First-principles data

With HSE06, we obtain for the (001) surface of Sn2GeSi (P21/m) (7.0 Å film, hydrogen-capped) an E_vac − E_VBM of 5.00 eV.

With r2SCAN, we obtain for the (11-20) surface of CdS (R3m) (4.1 Å film) an E_vac − E_VBM of 6.36 eV. Measurements on CdS (phase not stated) find an ionisation energy of 7.26 eV (photothreshold).

With PBEsol, we obtain for the (110) surface of LiCaCoH6 (F-43m) (4.7 Å film) an E_vac − E_VBM of 4.66 eV.

Calculations on a (110)-oriented surface of AlN (P4₂/mnm) (16.8 Å slab) with HSE06 yield an E_vac − E_VBM of 6.43 eV. Experimentally, AlN (P63mc) has an ionisation energy of 9.5 eV (air-exposed epitaxial film, unchanged after sputter and anneal, synchrotron ARUPS).

Calculations on a (001)-oriented surface of RhAsTe (P2₁3) (6.2 Å slab) with PBEsol yield an E_vac − E_VBM of 4.86 eV.

With PBEsol, we obtain for a (100)-oriented surface of GaAl₂P₂Sb (I4̄m2) (8.0 Å slab) an E_vac − E_VBM of 4.87 eV.

Calculations on a (010) film of SrTa₂O₆ (around 8 Å in thickness, indices relative to the ordered structure's axes, outermost Ta exchanged for Sb) with HSE06 yield an E_vac − E_VBM of 7.69 eV.

With HSE06, we obtain for a (010)-oriented surface of MgCdSeTe (Cc) (17.6 Å slab) an E_vac − E_VBM of 6.27 eV.